hexagonal Mg3Rh2PtIn3 (space group P-62m) | PET-OMat-S (machine-learned potential) | bulk modulus: 90 GPa